First-principles data

When antiperovskite potassium auride oxide is calculated with PBE, the formation energy per atom is -0.8 eV/atom.